{"compound": "zinc-blende aluminum arsenide", "system": "oxygen incorporated on the arsenic sublattice, spin-polarized, total moment 1 μB at charge state 0 and 0 μB at charge state -1", "method": "r2SCAN", "remark": "one vibration describes it poorly; such barriers missed their lab check, and real ones can be far lower", "classical activation energy for electron capture at charge 0, from the CC diagram [eV]": 0.02, "Marcus activation energy for electron capture by the defect in charge state 0 [eV]": 0.01, "Marcus hole-capture barrier, q = -1 [eV]": 0.09}
{"compound": "amorphous Si₃N₄ surface carrying 4.3 × 10¹⁴ NH₂/cm² and 4.3 × 10¹⁴ NH/cm²", "system": "band of the symmetric N-H stretch of NH2 bonded to Si (the higher in wavenumber of 2 such; one mode per cell) at the reacting site after the step N-H* + SiMe3(NMe2) → N-SiMe3* + HNMe2, computational cell 1.2 nm² in area", "method": "r2SCAN+rVV10", "remark": "one small patch, and a learned potential made the glass; the product may have lower forms", "average interatomic distance in the bonds that stretch [Å]": 1.012, "Cartesian spring constant between the bonded atoms along the internuclear axis [eV/Å²]": 41.7}
{"compound": "the aqueous cleavage of the Si-C bond of SiF3-CH2SiH3 (a cluster model of SiC or SiCO) by F⁻ with NH4⁺", "system": "3 further explicit waters, etchant at 1 mol/L, its parts already together, associative path", "method": "ωB97M-V/C-PCM//B3LYP-D4", "remark": "this method missed its lab check", "ΔG‡ at 25 °C (maximum rise in G from the reactants or any prior on- or off-path minimum) [kJ mol⁻¹]": 122.1, "per-bond log10 TST rate (rate in s⁻¹) for 1 M preassociated etchant at T = 25 °C": -8.6}
{"compound": "amorphous InZnO_x (In/Zn = 1/5)", "system": "O atom (bonded to 2 In and 2 Zn; 3.14 Å from the defect) at an O vacancy (charge 0; the missing O was bonded to 2 In and 2 Zn; nearest metals In at 1.5 Å, Zn at 2.0 Å, In at 2.5 Å, Zn at 2.5 Å and Zn at 3.3 Å)", "method": "HSE06 on r2SCAN geometries", "remark": "such values missed their lab check; a learned potential made the glass; includes a lasting rearrangement of the glass; the sign means little, as η is near 1", "¹⁷O quadrupolar coupling constant C_Q [MHz]": -2.04}